## hexagonal Ti2ZrRuN4 (P-6m2, no. 187), at 3 GPa
r2SCAN results
volume: 10.4 Å³ per atom